tantalum(IV) sulfide, freestanding sheet, +1% biaxial strain in its plane
functional: PBEsol+SOC
work function φ: 5.96 eV

ordered ZrTa₀.₅Nb₀.₅S₂Se₂, freestanding sheet, +0.75% biaxial strain in its plane
functional: DFT (PBEsol)
remark: doubtful
work function φ: 5.26 eV

Ti₃SnSe₈, freestanding sheet
functional: DFT (LDA)
remark: doubtful
work function φ: 5.68 eV

SrSbSe₂H, freestanding sheet
functional: DFT (PBEsol)
work function φ: 4.84 eV